ReWS<sub>4</sub>, isolated sheet by HSE06 (remark: doubtful: this k-mesh is coarse for a metal) => work function Φ 4.44 eV
Cu<sub>2</sub>SeTe, isolated sheet by optB88-vdW (remark: doubtful) => work function Φ 5.91 eV
MoTaTe<sub>4</sub>, isolated sheet, both in-plane lattice constants changed by +1% by r2SCAN+rVV10 => work function Φ 5.12 eV
Bi<sub>3</sub>P<sub>4</sub>, isolated sheet by PBE => work function Φ 5.49 eV
Si, sheet by PBE => work function Φ 4.59 eV
tungsten disulphide, isolated sheet, both in-plane lattice constants changed by +2% by LAK => work function Φ 6.02 eV
zinc indium telluride, isolated sheet by PBEsol (remark: doubtful) => work function Φ 5.77 eV
Ga<sub>2</sub>Se<sub>2</sub>Te, isolated sheet by r2SCAN (remark: doubtful) => work function Φ 5.55 eV
vanadium diselenide, isolated sheet, uniaxially strained by +3% along a shortest lattice vector by PBE => work function Φ 5.03 eV
Nb<sub>2</sub>InTlS<sub>4</sub>Se<sub>4</sub>, isolated sheet by PW91 (remark: doubtful) => work function Φ 5.67 eV
VSnS<sub>2</sub>Se<sub>2</sub>, isolated sheet by LDA => work function Φ 5.78 eV
WTaS<sub>3</sub>Se, isolated sheet by PBE (remark: doubtful) => work function Φ 5.63 eV
MoReS4, sheet, -1.5% biaxial strain in its plane by PBEsol => work function Φ 4.50 eV
TiMoS<sub>2</sub>Te<sub>2</sub>, isolated sheet by PBE+rVV10L (remark: doubtful) => work function Φ 4.71 eV
PbGeSe2Te, sheet by r2SCAN (remark: doubtful) => work function Φ 5.97 eV
Ta<sub>2</sub>PdS<sub>4</sub>Se<sub>2</sub>, isolated sheet, both in-plane lattice constants changed by +1% by PBE => work function Φ 5.50 eV